Simulation summary

Compound	Space group	Case	Theory	Near-Fermi-level density of states (DOS, window half-width ≈ 0.4 eV) [states/eV per atom]
NiPt3Zr2Si4	P-4m2	neutral vacant silicon site (site 2 of 3), 40-atom host supercell	DFT-PBEsol	0.491